ωB97M-V//r²SCAN+rVV10 gives the etch step *Al + *OH + HF(g) + H2O(g) → *Al-F + H2O(g) + H2O(g) (HF turning OH into H2O, with H2O as the proton's relay) on amorphous Al2O3 with 7.2 OH per nm² (1.11 nm² cell) (remark: not checked against measurements; a lower path may exist; one patch of a glass that a learned potential made; the surface is metastable, as it has a lower form) a barrier height measured from the adsorbed state of 0.44 eV, an ETS − E_separated reactants of -0.99 eV and a reverse activation barrier relative to the adsorbed products of 0.45 eV.
LAK + Boltzmann transport with a constant relaxation time predicts that NaPt3O4 (Pm-3n) (r2SCAN structure) (remark: the same calculation in r2SCAN missed its lab check on Hall coefficients for a constant mean free path) has an ordinary low-field Hall coefficient RH at 295 K (negative for electrons) of 1.08 ×10⁻¹⁰ m³/C.
CCSD(T)//ωB97X-D3(BJ) gives the gas-phase dissociative electron attachment e⁻ + SH(NEtMe) → S(NEtMe)⁻ + H (remark: not checked against measurements) a thermodynamic energy threshold E_thr at 0 K of 1.65 eV.
r²SCAN (VASP) gives N substituting for P at the (110) antiphase boundary in cubic gallium monophosphide (F-43m) (laterally displaced from the ideal structure, net charge 0 e (e > 0)) a relaxation volume far from the fault of -21.3 Å3.
ωB97M-V//r²SCAN+rVV10 predicts that the reaction Sr* + 2 F* + Hacac(g) → Sr vacancy + SrF(acac)(g) + HF(g) at a top Sr atom (originally bonded to 7 F) on SrF2(111) (surface unit cell of 1.29 nm²) (remark: r2SCAN+rVV10 missed its lab check on which materials etch) has a net reaction energy per atom removed of 6.29 eV.
LAK + Boltzmann transport with a constant relaxation time gives B2 ScAl (at the r2SCAN equilibrium geometry) (remark: the same calculation in r2SCAN missed its lab check on Hall coefficients for a constant mean free path) an ordinary low-field Hall coefficient RH at 295 K (negative for electrons) of -0.927 ×10⁻¹⁰ m³/C.
HISS gives a regular C-C bond with added 2 H near the interface of SiO2 on the polar faces of 4H-SiC (model 4) (1.1 Å from the SiO2/4H-SiC(0001) Si-face interface (interface 1), on the 4H-SiC side) (remark: one site in one model; a metastable level in HSE06; the same calculation in HSE06 missed its lab check) a position of the -1/-2 charge transition level relative to the valence-band maximum of 4H-SiC of 3.09 eV.
DFT-r2SCAN predicts that a periodically ordered alloy containing 1 Pb_Ge per 16 Ge lattice sites in germanium (Fd-3m) (electrically neutral F-43m cell of Ge15Pb, tensile test along [111], fully relaxed apart from the imposed strain) has a σ_true at 15% tensile strain of 12.2 GPa, a σ_true at 16.5% tensile strain of 12.3 GPa, a σ_true at 17.5% tensile strain of 12.2 GPa, a σ_true at 18.8% tensile strain of 12.0 GPa and a σ_true at 20% tensile strain of 11.4 GPa.
rev-vdW-DF2 predicts that CH2CHC(CCH)CHC adsorbed on Ru(10-15) has a net adsorbate charge (Bader partitioning of the electron density) of -1.44 e, a work function change upon adsorption at one adsorbate per 1.35 nm² of -0.47 eV and a highest harmonic vibrational frequency of the adsorbate of 3081 1/cm.
PBE0-D3(BJ) predicts that the gas-phase reaction ZrMe4 + H2S → ZrMe3(SH) + CH4 (remark: not checked against measurements) has an enthalpy change of the reaction at 298 K of -144.0 kJ/mol and a reaction entropy ΔSr (298 K, 1 bar) of 10 J/(mol K).
harmonic transition-state theory on RPBE//rev-vdW-DF2 predicts that the reaction RhCp(CO)2* → Rh(CO)2* + (Cp)* on Rh(211) (remark: it probably has a faster way to split; no saddle was found on the path) has a log10 of the site-normalized backward rate constant in s⁻¹ at unit coverages, 300 °C of 10.9 and a log10 of the reactive sticking probability at 300 °C of 0.0.
DFT-HSE06 gives V_O in a-Ga-Zn-O (Ga:Zn = 1:2) (site-averaged value) (remark: a learned potential made the glass; not checked against measurements; the RPA puts such levels lower in energy) a (2+/0) charge transition level below the CBM of 0.27 eV, an energy separation EC − ET for the +2/0 transition, each charge state having made any downhill hop of 0.16 eV and an ε(+2/0) referenced downward from E_CBM, both charge states constrained to one site of 0.43 eV.